Calculated properties

| Crystal | Symmetry | System | Functional | Remark | Indium-115 isotropic HFC constant [MHz] | Axial hyperfine parameter b for indium-115 (with A∥ = a + 2b) [MHz] |
|---|---|---|---|---|---|---|
| cubic In2O3 | - | Ca atom occupying an In lattice site (Ca_In), charge 0, spin 1/2, on the In site with 6 O at a mean 2.18 Å, about C1 symmetry, nucleus: In with 5 O at 2.08 to 2.21 Å, 2.53 Å from the atom with the most spin | DD-PBE0 on HSE06 geometries | a lower, rearranged state exists; the isotropic part lacks core polarization | -224 | -2.93 |
| InGaZnO4 | P2/m, no. 10 | N atom occupying an O lattice site (N_O), Ga and Zn ordered in rows, charge 0, spin 1/2, on the O site with 2 Ga and 2 Zn at a mean 2.03 Å, about Cs symmetry, nucleus: In with 6 O at 2.14 to 2.22 Å, 3.22 Å from the atom with the most spin | r2SCAN on HSE06 geometries | the isotropic part lacks core polarization | -24.4 | -0.36 |